DFT results

Q: What does r2SCAN+rVV10 give for the (100) surface of Sr2MnSb2 [Pnma] (ending in half a plane of Sb over 2 Sb and Mn)?
A: The γ$_{surf}$ is 1.06 J/m^2.

Q: What does DFT-r2SCAN give for the (110) surface of TiAu2Zn [Fm-3m] (ending in TiAu2Zn over TiAu2Zn)?
A: The γ$_{surf}$ is 1.37 J/m^2.

Q: What does r2SCAN+U give for the (110) surface of Mg2NiTa2O8 [C2/c] (ending in O over O)?
A: The γ$_{surf}$ is 1.50 J/m^2.

Q: What does DFT-r2SCAN give for the (100) facet of B1 TaC (outermost layer TaC, subsurface TaC)?
A: The γ$_{surf}$ is 1.68 J/m^2.
When TaC (phase not stated) is measured, the mean surface energy is 1.29 J/m² (1373 K).

Task: estimate the r2SCAN+rVV10 result for the (11$\bar{2}$0) facet of Ag1 Ba3 S6 U1 [R$\bar{3}$c, no. 167] (outermost layer 2 Ba, subsurface 2 S).
Answer: γ$_{surf}$ 0.66 J/m^2

Task: estimate the DFT-r2SCAN result for the (10-1) surface of Sc2S3 [C2/m] (ending in Sc2S3 over Sc2S3).
Answer: γ$_{surf}$ 0.57 J/m^2

Q: What does DFT-r2SCAN give for the (101) surface of CoPt2 [I4/mmm] (ending in half a plane of Co over Pt)?
A: The γ$_{surf}$ is 2.09 J/m^2.

Q: What does DFT-r2SCAN give for the (001) surface of NiAsO2 [P2/c] (ending in O over NiAs)?
A: The γ$_{surf}$ is 0.79 J/m^2.

Q: What does r2SCAN+U give for the (010) facet of Mo1 Nb1 O4 [Cmmm, no. 65] (outermost layer O, subsurface NbMoO$_2$)?
A: The γ$_{surf}$ is 0.88 J/m^2.

Q: What does DFT-r2SCAN give for the (100) surface of L10 FePd [P4/mmm] (ending in half a plane of Fe over Pd)?
A: The γ$_{surf}$ is 2.08 J/m^2.

Q: What does r2SCAN+rVV10 give for the (010) facet of Ba2 Fe1 S5 Sb1 [Pnma, no. 62] (outermost layer Ba, subsurface S)?
A: The γ$_{surf}$ is 0.54 J/m^2.

Task: estimate the r2SCAN+rVV10 result for the (001) facet of Ag1 B1 Se2 [P$\bar{1}$, no. 2] (outermost layer Se, subsurface Se and B).
Answer: γ$_{surf}$ 0.11 J/m^2

Task: estimate the DFT-r2SCAN result for the (111) surface of LaYO3 [Ibca] (ending in 2 O over O).
Answer: γ$_{surf}$ 0.84 J/m^2

Q: What does DFT-r2SCAN give for the (100) facet of Ag1 La1 O4 Ti1 [P4/nmm, no. 129] (outermost layer Ag1 La1 O4 Ti1, subsurface Ag1 La1 O4 Ti1)?
A: The γ$_{surf}$ is 0.94 J/m^2.

Q: What does DFT-r2SCAN give for the (102) facet of Mg1 Na2 O8 P2 Sr1 [C2/c, no. 15] (outermost layer Na (out of Na$_2$SrMgO$_2$), subsurface O, O, O, P, NaSrMgO$_2$ (out of Na$_2$SrMgO$_2$) and P)?
A: The γ$_{surf}$ is 0.84 J/m^2.

Task: estimate the DFT-r2SCAN result for the (100) facet of C2 Cs1 O2 [C2/m, no. 12] (outermost layer Cs, subsurface 2 O).
Answer: γ$_{surf}$ 0.15 J/m^2

Task: estimate the DFT-r2SCAN result for the (100) facet of Rh1 Si2 Y3 [Pnma, no. 62] (outermost layer Si, subsurface Y).
Answer: γ$_{surf}$ 1.27 J/m^2

Q: What does DFT-r2SCAN give for the (103) facet of Al3 Fe2 [I4/mmm, no. 139] (outermost layer a half-occupied layer of Al, subsurface Fe)?
A: The γ$_{surf}$ is 2.12 J/m^2.

Q: What does DFT-r2SCAN give for the (101) facet of Al1 Co2 Sb1 Ta2 [I$\bar{4}$2d, no. 122] (outermost layer a half-occupied layer of Co, subsurface TaSb, Co and TaAl)?
A: The γ$_{surf}$ is 2.49 J/m^2.

Task: estimate the DFT-r2SCAN result for the (100) facet of cubic EuF$_2$ (outermost layer a half-occupied layer of Eu, subsurface 2 F).
Answer: γ$_{surf}$ 0.86 J/m^2

Q: What does DFT-r2SCAN give for the (111) facet of Hf4 N1 [Pm$\bar{3}$m, no. 221] (outermost layer a half-occupied layer of N, subsurface 4 Hf)?
A: The γ$_{surf}$ is 2.04 J/m^2.

Task: estimate the DFT-r2SCAN result for the (111) facet of L12 Pt$_3$Al (outermost layer Pt$_3$Al, subsurface Pt$_3$Al).
Answer: γ$_{surf}$ 1.78 J/m^2

Q: What does DFT-r2SCAN give for the (001) surface of U2Mo3Si4 [P21/c] (ending in half a plane of Mo over 2 Si, U, Mo, U, 2 Si, 2 Mo and 2 Si)?
A: The γ$_{surf}$ is 2.13 J/m^2.

Task: estimate the DFT-r2SCAN result for the (100) surface of BaPt2Ga2 [P21/c] (ending in Ga over Pt and Ba).
Answer: γ$_{surf}$ 1.02 J/m^2

Task: estimate the DFT-r2SCAN result for the (110) facet of Ca1 Ga4 [C2/m, no. 12] (outermost layer a half-occupied layer of Ca, subsurface Ga).
Answer: γ$_{surf}$ 0.73 J/m^2

Task: estimate the DFT-r2SCAN result for the (010) facet of Cs1 F4 Sb1 [Pbam, no. 55] (outermost layer 2 F, subsurface a half-occupied layer of Sb and 2 F).
Answer: γ$_{surf}$ 0.15 J/m^2

Q: What does DFT-r2SCAN give for the (112) facet of Al4 Ba1 [I4/mmm, no. 139] (outermost layer Al, subsurface BaAl$_2$)?
A: The γ$_{surf}$ is 0.78 J/m^2.

Task: estimate the DFT-r2SCAN result for the (10$\bar{1}$1) facet of Chevrel-phase KMo$_6$S$_8$ (outermost layer a half-occupied layer of K, subsurface S).
Answer: γ$_{surf}$ 0.38 J/m^2

Task: estimate the DFT-r2SCAN result for the (001) facet of Ga1 Hf1 Rh4 Zn2 [P4/mmm, no. 123] (outermost layer a half-occupied layer of ZnGa, subsurface 2 Rh).
Answer: γ$_{surf}$ 2.24 J/m^2

Q: What does DFT-r2SCAN give for the (111) facet of Co3 Cu1 N1 [Pm$\bar{3}$m, no. 221] (outermost layer a half-occupied layer of N, subsurface Co$_3$Cu)?
A: The γ$_{surf}$ is 1.99 J/m^2.

Q: What does DFT-r2SCAN give for the (101) facet of Ba1 Cl1 N1 O3 [Pnma, no. 62] (outermost layer Cl, subsurface Ba)?
A: The γ$_{surf}$ is 0.38 J/m^2.

Task: estimate the DFT-r2SCAN result for the (001) facet of Nb1 O6 Sb1 Ti1 [P$\bar{1}$, no. 2] (outermost layer a half-occupied layer of Sb, subsurface 2 O).
Answer: γ$_{surf}$ 0.47 J/m^2